Simulation summary

At the r2SCAN+rVV10 with HSE06 band edges level, As on the Al site in Al<sub>2</sub>SbAs (space group I-42d) shows a zero-phonon line (ZPL) for electron capture at q = +1 of 1.09 eV, a lattice relaxation energy for electron capture by the +1 charge state of 0.15 eV, a mean energy of the phonons coupled to electron capture by a center of charge +1 of 29 meV, a Huang–Rhys factor S (lower bound, electron capture, q = +1) of 5.2, a classical NMP barrier (e⁻ capture, initial charge state +1) of 1.46 eV and an emission peak energy for radiative electron capture in charge state +1 of 0.94 eV.